| crystal | space group | system | theory | remark | IP [eV] |
|---|---|---|---|---|---|
| monoclinic GdO$_2$(001) surface | C2/m | O termination above Gd, from the bulk band edges | HSE06 | - | 6.52 |
| monoclinic rubidium copper trichloride(100) surface | C2/c | RbCl termination above Cl, from the bulk band edges | HSE06 | - | 6.78 |
| tetragonal AgCuIn$_2$Se$_4$(110) surface | I-4 | Se termination above AgIn, from the bulk band edges | r2SCAN+rVV10 | - | 5.28 |
| trigonal SSeZn$_2$(10-10) surface | P3m1 | ZnS termination above ZnSe, from the bulk band edges | HSE06 | - | 6.24 |
| trigonal BaO$_6$PtTe(0001) surface | P312 | half a layer of Ba termination above 3 O, from the bulk band edges | HSE06 | - | 4.19 |
| tetragonal Ag$_3$Al$_2$InSe$_6$(103) surface | I-4 | 3 Ag termination above Se, from the bulk band edges | HSE06 | - | 6.08 |
| orthorhombic Ba$_3$NbOP$_3$(011) surface | Pnma | BaP termination above BaP and NbO, from the bulk band edges | r2SCAN+rVV10 | - | 3.55 |
| brownmillerite Fe$_2$O$_5$Sr$_2$(110) surface | Ima2 | half a layer of Fe termination above SrO, from the bulk band edges | HSE06 | - | 4.79 |
| tetragonal CaO$_2$SSn(100) surface | P4mm | CaO termination above SnOS, from the bulk band edges | HSE06 | - | 4.63 |
| tetragonal Al$_2$AsSb(001) surface | P-4m2 | half a layer of Al termination above Sb, from the bulk band edges | HSE06 | - | 5.40 |
| Cu(NH3)2Br | C2/c | (001) surface, ending in H over half a plane of Cu and NH, from the bulk band edges | r2SCAN+rVV10 | - | 3.67 |
| cubic Ba$_2$HfO$_6$Pt(110) surface | Fm-3m | half a layer of O termination above Ba$_2$PtHfO$_2$, from the bulk band edges | HSE06 | - | 6.69 |
| Ca5Se4S | Immm | (001) surface, ending in half a plane of CaS over CaSe, from the bulk band edges | r2SCAN+rVV10 | - | 4.69 |
| CdZnTe2 | P3m1 | (10-12) surface, ending in half a plane of Te over Cd, from the bulk band edges | r2SCAN+rVV10 | - | 5.61 |
| rocksalt sodium bromide(110) surface | Fm-3m | NaBr termination above NaBr, from the bulk band edges | r2SCAN+rVV10 | - | 6.63 |
| monoclinic BaO$_6$PV(001) surface | P2$_1$/c | O termination above BaV, from the bulk band edges | HSE06 | - | 8.20 |
| benitoite-type BaO$_9$Si$_4$(11-22) surface | - | O termination above 2 O, SiO, O, O and Si, from the bulk band edges | HSE06 | - | 8.52 |
| tetragonal AlCuGeSe$_4$(110) surface | I-4 | half a layer of AlSe$_2$ termination above Se, from the bulk band edges | r2SCAN | - | 6.21 |
| orthorhombic La$_3$NS$_3$(001) surface | Pnma | half a layer of S termination above S, from the bulk band edges | HSE06 | - | 5.96 |
| cubic As$_3$Ga$_4$Sb(210) surface | P-43m | half a layer of SbAs termination above Ga, from the bulk band edges | r2SCAN+rVV10 | - | 4.97 |
| cubic Ba$_2$CaIrO$_6$(100) surface | Fm-3m | O termination above 2 Ba, from the bulk band edges | r2SCAN | - | 3.96 |
| CrSn(PO4)2 | P21/m | (010) surface, ending in 2 O over CrSnP2O4, from the bulk band edges | r2SCAN+U | - | 5.81 |
| Ca3Al2As4 | C2/c | (001) surface, ending in half a plane of Ca over Al, from the bulk band edges | r2SCAN | - | 3.81 |
| monoclinic Ag$_2$O$_8$P$_2$V(100) surface | P2$_1$/c | O (out of AgO) termination above Ag (out of AgO) and OP, from the bulk band edges | HSE06 | - | 7.88 |
| C20H28N4NiO14 | P-1 | (001) surface, ending in H over H (out of CHO), HN (out of H2N), H (out of H2N), C, CO (out of CHO), H, H and C, from the bulk band edges | HSE06 | - | 5.36 |
| monoclinic AsCrS$_4$(31-3) surface | C2/m | S (out of AsCrS4) termination above CrAsS3 (out of AsCrS4) and AsCrS4, from the bulk band edges | HSE06 | - | 6.20 |
| trigonal F$_6$Ni$_2$Sr(11-20) surface | P-31m | 2 F termination above F, from the bulk band edges | HSE06 | - | 8.49 |
| pyrite-type RuS2 | Pa-3 | (111) surface, ending in 3 S over S, from the bulk band edges | HSE06 | - | 7.18 |
| monoclinic IS$_8$Si$_2$Tb$_3$(20-1) surface | C2/c | S termination above S and S, from the bulk band edges | r2SCAN | 4f levels left out | 6.86 |
| half-Heusler NiSnTh(100) surface | - | Ni termination above ThSn, from the bulk band edges | HSE06 | - | 4.21 |
| Ca2O(SO4) | C2/m | (100) surface, ending in O over 2 O, S, O, Ca and Ca, from the bulk band edges | HSE06 | - | 7.98 |
| orthorhombic AgNbRb$_2$S$_4$(011) surface | Fddd | Rb termination above S, from the bulk band edges | r2SCAN+rVV10 | - | 4.43 |